Computed values

ordered SrMo0.5W0.5O3 (space group P-1, no. 2) by BEEF-vdW → electronic DOS in a window of about ±0.4 eV centered on the Fermi energy 0.402 states/eV per atom
iron hafnium antimonide FeHfSb2 (space group P-3m1, no. 164) by AM05 → electronic DOS in a window of about ±0.4 eV centered on the Fermi energy 0.673 states/eV per atom